GaN (space group P42/mnm), at 8 gigapascals / HSEsol / calculated smallest direct gap: 3.387 eV [lab value: GaN (hexagonal, P63mc) at ambient pressure: band gap 3.45 eV]
SrRuTeO6 (space group P312), at 10 gigapascals / DFT-PBEsol / magnetic moment per atom: 0.22 μ_B/atom
NbO (space group Pm-3m), at 5 GPa / HSE03 / calculated energy band gap: 0.00 eV [lab value: NbO (NaCl type, Pm-3m) at ambient pressure: band gap 0 eV (a metal, no gap)]
MgHfIrGa (space group F-43m) / DD-r2SCANH / calculated energy band gap: 1.49 eV
RbNaCa2P2 (space group P4mm) / DFT (r2SCAN) (remark: without LO-TO splitting) / highest-frequency Γ mode without LO–TO splitting: 264 cm-1
TiMoS2Se2 (space group P-6m2) / r2SCAN+rVV10 / lattice parameter a: 3.322 Å / c: 12.52 Å / mass per unit volume: 5.077 g/cm3 / nearest-neighbor distance averaged over all atoms: 2.482 Å
GaCl (space group Cmcm) / rVV10 / V/N: 25.8 A^3/atom
alpha-Zr (space group P63/mmc), +3% shear strain between [11-20] and [0001] / DFT (r2SCAN) / DOS near EF (about ±0.2 eV): 0.899 states/eV per atom / average Fermi velocity: 3.419 10⁵ m/s / direction-averaged Drude plasma frequency: 4.013 eV / direction-averaged ρλ: 14.29 10⁻¹⁶ Ω m² / strain energy: 1.925 meV/atom / shearing stress: 0.909 GPa
Ag3SbS2Se2 (space group C2) / hybrid DFT (HSE06) / V/N: 26.2 A^3/atom
Ba2Cu2STeSe (space group Cm), -1% biaxial strain in the (001) plane / hybrid DFT (HSE06) / calculated energy band gap: 1.82 eV
AgSi (space group Immm) / DFT (LDA) (remark: doubtful: it includes the strain energy of another functional's geometry) / E_f: 0.23 eV atom⁻¹
MgLaCu2 (space group R-3m) / DFT (r2SCAN) / out-of-plane (c-axis) ρλ product: 24.16 10⁻¹⁶ Ω m²
TaNb2MoP4 (space group P3m1) / hybrid DFT (HSE06) / E_f: -1.03 eV atom⁻¹
BaCrF6 (space group R-3) / DFT-PBEsol / DOS near EF (about ±0.2 eV): 1.002 states/eV per atom / spin polarisation in the vicinity of the Fermi level: 100 % / second-order elastic constant C11: 3.51 GPa / second-order elastic constant C12: -7.84 GPa / second-order elastic constant C13: -1.95 GPa / second-order elastic constant C33: 12.49 GPa
NbMo5 (space group Cmmm) / HSE03 / frequency of the lowest Γ-point optical mode (negative values denote imaginary frequencies): 169.8 cm-1
Rb2BaThTe4 (space group P2/m) / PET-OMat-S+D3(BJ) (machine-learned potential) (remark: without LO-TO splitting) / highest-frequency Γ mode without LO–TO splitting: 135 cm-1